Calculated properties

Calculations on Sc on Mg's site next to a vacancy of O in MgO (Fm-3m) (charge 0, spin 1/2, about C2v symmetry, nucleus: Mg with 5 O at 2.07 to 2.13 Å, 2.94 Å from the atom with the most spin, mean of 2 alike) with HSE06 (remark: the isotropic part lacks core polarization) yield an isotropic ²⁵Mg hyperfine coupling a of 2.50 MHz and an axial ²⁵Mg hyperfine coupling b (A∥ = a + 2b) of 0.23 MHz. With PBEsol on HSE06 geometries, we obtain for Mg on In's site next to Mg on In's site in bixbyite In2O3 (Ia-3) (charge -1, spin 1/2, on the In site with 6 O at a mean 2.18 Å and the In site with 6 O at a mean 2.19 Å, about C1 symmetry, nucleus: Mg with 6 O at 2.12 to 2.26 Å, part of the defect, 2.26 Å from the atom with the most spin) (remark: this charge is never the stable one; the isotropic part lacks core polarization) an isotropic ²⁵Mg hyperfine coupling a of 1.73 MHz and an axial ²⁵Mg hyperfine coupling b (A∥ = a + 2b) of -0.15 MHz. With DD-PBE0 on HSE06 geometries, we obtain for Li on Zn's site next to Mg on Zn's site in InGaZnO4 (P2/m) (Ga and Zn ordered in rows, charge +1, spin 1, about Cs symmetry, nucleus: Mg with 5 O at 1.97 to 2.17 Å, part of the defect, 4.11 Å from the atom with the most spin) (remark: the isotropic part lacks core polarization) an isotropic ²⁵Mg hyperfine coupling a of 0.09 MHz and an axial ²⁵Mg hyperfine coupling b (A∥ = a + 2b) of -0.05 MHz. Calculations on the C<sub>N</sub>–Mg<sub>Al</sub> pair in wurtzite AlN (charge 0, spin 1, about Cs symmetry, nucleus: Mg with 3 N at 1.99 Å and 1 C at 2.24 Å, part of the defect, 2.24 Å from the atom with the most spin) with HSE06 (remark: the ground state is unsure; the isotropic part lacks core polarization) yield an isotropic ²⁵Mg hyperfine coupling a of 0.12 MHz and an axial ²⁵Mg hyperfine coupling b (A∥ = a + 2b) of -1.52 MHz. With r2SCAN on HSE06 geometries, we obtain for the Mg<sub>Hf</sub>–W<sub>Hf</sub> pair in monoclinic HfO<sub>2</sub> (P2<sub>1</sub>/c) (charge +1, spin 1/2, about C1 symmetry, nucleus: Mg with 7 O at 2.01 to 2.41 Å, part of the defect, 2.16 Å from the atom with the most spin) (remark: this charge is never the stable one; the isotropic part lacks core polarization) an isotropic ²⁵Mg hyperfine coupling a of 2.18 MHz and an axial ²⁵Mg hyperfine coupling b (A∥ = a + 2b) of -0.20 MHz.